First-principles data

r²SCAN+rVV10 run on bare Cu(111) surface, tricarbonyl(trimethylenemethane)ruthenium adsorbed on a full inhibitor layer of pivalic acid (bound by tBuCOOH → C5H9O2* + ½ H2; 3.4 per nm²), less one molecule per cell,, 1.48 nm² cell (remark: the inhibitors move aside, over an unknown barrier) finished: minimum C(molecule)–Cu(surface) distance = 2.09 Å, precursor Ru height above the top non-hydrogen atom of the undisturbed layer = -2.5 Å, Bader charge of the adsorbate = -0.54 e